Calculated properties

TiO2 (space group P42/mnm), rutile-type, [001] shear of (010) planes, otherwise stress-free
functional: r2SCAN
distance between the Ti-O neighbours that the load stretches most (at 0% shear strain): 1.981 Å
distance between the Ti-O neighbours that the load stretches most (at 1.4% shear strain): 1.981 Å